{"formula": "H diffusion along the Σ7 (321)[-111] symmetric tilt grain boundary in fcc Ir", "xc": "RPBE", "remark": "the same calculation in r2SCAN missed its lab check", "segregation energy from its most stable site in bulk Ir (negative if bound) [eV]": -0.68}
{"formula": "Cl migration along the N-terminated Ir(111)/TiN(111) coincidence interface", "case": "16:13 surface unit cells, twist angle 13.9°, in-plane strain in TiN of 0.8% and 0.8%", "xc": "PBEsol", "remark": "the same calculation in r2SCAN missed its lab check; an idealized interface", "segregation energy from its most stable site in bulk Ir (negative if bound) [eV]": -3.61}